First-principles data

[r2SCAN + transition-state theory with a kT/h prefactor] As DB (AsGaIn back-bonded) near Al₂O₃/In₀.₅Ga₀.₅As(001) with As termination, 1.3 Å into the In0.5Ga0.5As from interface 1, the upper As-terminated (001) face of In0.5Ga0.5As against Al2O3, total charge +1, reaction: As-H + H on an anion → bare As + H2 (remark: one path at one site in one model; a lower spin state wasn't relaxed; not checked against measurements): log10 of the zero-point-corrected reverse rate per second (at 125 °C) = -2.3, log10 of the zero-point-corrected reverse rate per second (at 400 °C) = 4.1
[r2SCAN + transition-state theory with a kT/h prefactor] an O vacancy near the interface of amorphous Al2O3 on amorphous InGaZn4O7, 1.3 Å into the amorphous Al2O3 from interface 2, total charge +2, reaction: H in the O vacancy + H on a nearby anion → the vacancy + H2 (remark: one path at one site in one model; may include a change elsewhere in the stack; not checked against measurements): log10 of the zero-point-corrected reverse rate per second (at 125 °C) = 0.0, log10 of the zero-point-corrected reverse rate per second (at 400 °C) = 5.5
[r2SCAN + transition-state theory with a kT/h prefactor] gallium dangling bond back-bonded to three nitrogen atoms near the interface of Al₂O₃ with the (0001) surface of Al₀.₂₅Ga₀.₇₅N, 0.9 Å into the Al0.25Ga0.75N from interface 1, the Ga face, (0001), of Al0.25Ga0.75N against Al2O3, total charge 0, reaction: Ga• + HF → Ga-F + H (remark: one path at one site in one model; the released atom ends up bonded, not free; not checked against measurements): log10 of the zero-point-corrected reverse rate per second (at 125 °C) = 5.2, log10 of the zero-point-corrected reverse rate per second (at 400 °C) = 8.6
[HISS + transition-state theory with a kT/h prefactor] O_3≡Si• defect near the interface of SiO₂ on the polar faces of 4H-SiC, 4.6 Å into the amorphous SiO2 from interface 1, the Si face, (0001), of 4H-SiC against SiO2, total charge 0, reaction: Si-H + HCl → Si-Cl + H2 (remark: one path at one site in one model; an end point may not be fully relaxed; the products have a lower arrangement; not checked against measurements): log10 of the zero-point-corrected reverse rate per second (at 125 °C) = -18.5, log10 of the zero-point-corrected reverse rate per second (at 400 °C) = -5.4
[r2SCAN + transition-state theory with a kT/h prefactor] a regular O atom near the interface of amorphous Al2O3 on bixbyite In2O3(001), 3.1 Å into the amorphous Al2O3 from interface 2, total charge +1, reaction: O-H → H on another O, sought towards the channel's middle (remark: one path at one site in one model; may include a change elsewhere in the stack; an end point may not be fully relaxed; the products have a lower arrangement; not checked against measurements): log10 of the zero-point-corrected reverse rate per second (at 125 °C) = 6.3, log10 of the zero-point-corrected reverse rate per second (at 400 °C) = 9.2
[HISS + transition-state theory with a kT/h prefactor] regular Al-Sn bond near the interface of amorphous Al2O3 on SnO(001), 0.7 Å into the SnO from interface 1, total charge 0, reaction: Al-Sn + H2O → Al-OH + H-Sn (remark: one path at one site in one model; an end point may not be fully relaxed; not checked against measurements): log10 of the zero-point-corrected reverse rate per second (at 125 °C) = -6.7, log10 of the zero-point-corrected reverse rate per second (at 400 °C) = 1.5
[LC-ωPBE + transition-state theory with a kT/h prefactor] As dangling bond (backed by two Ga and one As) near the interface of Al2O3 on As-terminated GaAs(001), 1.6 Å into the GaAs from interface 2, the lower As-terminated (001) face of GaAs against Al2O3, total charge 0, reaction: As• + H2 → As-H + H (remark: one path at one site in one model; the bonds that change differ from those named; the released atom ends up bonded, not free; not checked against measurements): log10 of the zero-point-corrected reverse rate per second (at 125 °C) = 4.2, log10 of the zero-point-corrected reverse rate per second (at 400 °C) = 8.0
[HSE06 + transition-state theory with a kT/h prefactor] a Si dangling bond (backed by two Si and one O) near the interface of HfO2/SiO2 on Si(001), 0.5 Å into the Si from interface 4, the lower (001) face of Si against SiO2, total charge 0, reaction: Si-H + NH3 → Si-NH2 + H2 (remark: one path at one site in one model; the products have a lower arrangement; not checked against measurements): log10 of the zero-point-corrected reverse rate per second (at 125 °C) = 0.3, log10 of the zero-point-corrected reverse rate per second (at 400 °C) = 5.7
[HSE06 + transition-state theory with a kT/h prefactor] a regular Zn-O bond near the interface of amorphous HfO2 on amorphous InGa3Zn2O8, 0.3 Å into the amorphous HfO2 from interface 1, total charge 0, reaction: Zn-O + H2 → Zn-H + H-O (remark: one path at one site in one model; the bonds that change differ from those named; an end point may not be fully relaxed; may include a change elsewhere in the stack; the end differs between HSE06 and r2SCAN; not checked against measurements): log10 of the zero-point-corrected reverse rate per second (at 125 °C) = 8.2, log10 of the zero-point-corrected reverse rate per second (at 400 °C) = 10.3
[LC-ωPBE + transition-state theory with a kT/h prefactor] a Si dangling bond (backed by three N) near the interface of Si3N4 on the polar faces of Al0.25Ga0.75N, 5.1 Å into the amorphous Si3N4 from interface 2, the N face, (000-1), of Al0.25Ga0.75N against Si3N4, total charge 0, reaction: Si• + HF → Si-F + H (remark: one path at one site in one model; a higher saddle may be missing; more than one step, with one saddle converged; not checked against measurements): log10 of the zero-point-corrected reverse rate per second (at 125 °C) = 1.8, log10 of the zero-point-corrected reverse rate per second (at 400 °C) = 6.6
[HSE06 + transition-state theory with a kT/h prefactor] a regular O atom near the interface of amorphous HfO2 on amorphous In3GaZn2O8, 2.0 Å into the amorphous HfO2 from interface 1, total charge +1, reaction: O-H → H on another O, sought towards the channel's middle (remark: one path at one site in one model; a higher saddle may be missing; more than one step, with one saddle converged; the end differs between HSE06 and r2SCAN; not checked against measurements): log10 of the zero-point-corrected reverse rate per second (at 125 °C) = 4.6, log10 of the zero-point-corrected reverse rate per second (at 400 °C) = 8.2
[r2SCAN + transition-state theory with a kT/h prefactor] Si dangling-bond defect of the N_2O≡Si type near the interface of Si₄O₅N₂ on Si(001), 1.9 Å into the amorphous Si4O5N2 from interface 1, total charge +1, reaction: Si-H + H on an anion → bare Si + H2 (remark: one path at one site in one model; the bonds that change differ from those named; not checked against measurements): log10 of the zero-point-corrected reverse rate per second (at 125 °C) = 0.2, log10 of the zero-point-corrected reverse rate per second (at 400 °C) = 5.6
[LC-ωPBE + transition-state theory with a kT/h prefactor] Ge dangling bond with three Ge back-bonds in the near-interface region of Ge(001) covered by Al₂O₃, 0.7 Å into the Ge from interface 1, the upper (001) face of Ge against Al2O3, total charge 0, reaction: Ge• + H2O → Ge-OH + H (remark: one path at one site in one model; the released atom ends up bonded, not free; not checked against measurements): log10 of the zero-point-corrected reverse rate per second (at 125 °C) = 7.9, log10 of the zero-point-corrected reverse rate per second (at 400 °C) = 10.2
[HISS + transition-state theory with a kT/h prefactor] regular Si-N bond near the interface of nitrided SiO2 on Si(001), 1.5 Å into the amorphous SiO2 from interface 1, total charge 0, reaction: Si-N + H2 → Si-H + H-N (remark: one path at one site in one model; may include a change elsewhere in the stack; not checked against measurements): log10 of the zero-point-corrected reverse rate per second (at 125 °C) = -12.3, log10 of the zero-point-corrected reverse rate per second (at 400 °C) = -1.8
[r2SCAN+rVV10 + transition-state theory with a kT/h prefactor] regular Ge-O bond near the interface of GeO2 on Ge(001), 1.4 Å into the amorphous GeO2 from interface 1, total charge 0, reaction: Ge-O + HF → Ge-F + H-O (remark: one path at one site in one model; may include a change elsewhere in the stack; the bonds that change differ from those named; more than one step, with one saddle converged; not checked against measurements): log10 of the zero-point-corrected reverse rate per second (at 125 °C) = 6.1, log10 of the zero-point-corrected reverse rate per second (at 400 °C) = 9.1
[r2SCAN + transition-state theory with a kT/h prefactor] threefold-coordinated In atom (two P neighbors, one O neighbor, one dangling bond) near the Al₂O₃/In-terminated InP(001) interface, 0.4 Å into the InP from interface 2, the lower cation-terminated (001) face of InP against Al2O3, total charge 0, reaction: In-H → bare In + H in a nearby bond (remark: one path at one site in one model; the bonds that change differ from those named; the products have a lower arrangement; not checked against measurements): log10 of the zero-point-corrected reverse rate per second (at 125 °C) = 2.6, log10 of the zero-point-corrected reverse rate per second (at 400 °C) = 7.0
[HSE06 + transition-state theory with a kT/h prefactor] nitrogen vacancy near the SiO₂/GaN(11̄00) interface, 0.5 Å into the GaN from interface 1, total charge +1, reaction: the N vacancy + H2 → 2 H on its cations (remark: one path at one site in one model; may include a change elsewhere in the stack; not checked against measurements): log10 of the zero-point-corrected reverse rate per second (at 125 °C) = -7.2, log10 of the zero-point-corrected reverse rate per second (at 400 °C) = 1.3
[r2SCAN+rVV10 + transition-state theory with a kT/h prefactor] Si_3≡Si• defect near the interface of SiO₂ on Si-strained Si₀.₇₅Ge₀.₂₅(001), 0.8 Å into the Si0.75Ge0.25 from interface 2, total charge 0, reaction: Si• + H2 → Si-H + H (remark: one path at one site in one model; the released atom ends up bonded, not free; an end point may not be fully relaxed; the path dips below its end; the same calculation in HSE06 missed its lab check): log10 of the zero-point-corrected reverse rate per second (at 125 °C) = 3.6, log10 of the zero-point-corrected reverse rate per second (at 400 °C) = 7.6
[r2SCAN + transition-state theory with a kT/h prefactor] model 2 of the a-SiO₂/a-InGaZnO₄ interface with a nearby oxygen vacancy, 1.8 Å into the amorphous SiO2 from interface 1, total charge 0, reaction: Si-Si + a free H atom → Si• + H-Si, or a bridge of H (remark: one path at one site in one model; may include a change elsewhere in the stack; not checked against measurements): log10 of the zero-point-corrected reverse rate per second (at 125 °C) = -17.7, log10 of the zero-point-corrected reverse rate per second (at 400 °C) = -4.9
[HSE06 + transition-state theory with a kT/h prefactor] defect-free O site near the all-amorphous interface of Al₂O₃ on InGa₃Zn₂O₈, 0.7 Å into the amorphous Al2O3 from interface 1, total charge +1, reaction: O-H → H on another O, sought towards the channel's middle (remark: one path at one site in one model; not checked against measurements): log10 of the zero-point-corrected reverse rate per second (at 125 °C) = -5.7, log10 of the zero-point-corrected reverse rate per second (at 400 °C) = 2.1
[r2SCAN + transition-state theory with a kT/h prefactor] a regular O atom near the interface of amorphous Al2O3 on amorphous InGaZnO4, 3.9 Å into the amorphous InGaZnO4 from interface 2, total charge +1, reaction: O-H → H on another O, sought towards the channel's middle (remark: one path at one site in one model; may include a change elsewhere in the stack; the products have a lower arrangement; not checked against measurements): log10 of the zero-point-corrected reverse rate per second (at 125 °C) = 4.8, log10 of the zero-point-corrected reverse rate per second (at 400 °C) = 8.4
[r2SCAN + transition-state theory with a kT/h prefactor] an O vacancy near the interface of HfO2/SiO2 on Si0.75Ge0.25(001) strained to Si, 2.6 Å into the amorphous SiO2 from interface 1, the upper (001) face of Si0.75Ge0.25 against SiO2, total charge 0, reaction: among the atoms of Si-Si + H2, a step that breaks H-H and forms Hf-O, Si-H and Si-H (remark: one path at one site in one model; a more direct path may be much lower; not checked against measurements): log10 of the zero-point-corrected reverse rate per second (at 125 °C) = -34.5, log10 of the zero-point-corrected reverse rate per second (at 400 °C) = -14.9
[HISS + transition-state theory with a kT/h prefactor] N3≡Ga• dangling bond near the SiO₂/Al₀.₂₅Ga₀.₇₅N polar-face interfaces, 0.6 Å into the Al0.25Ga0.75N from interface 1, the metal face, (0001), of Al0.25Ga0.75N against SiO2, total charge +1, reaction: Ga-H + H on an anion → bare Ga + H2 (remark: one path at one site in one model; not checked against measurements): log10 of the zero-point-corrected reverse rate per second (at 125 °C) = 10.9, log10 of the zero-point-corrected reverse rate per second (at 400 °C) = 12.0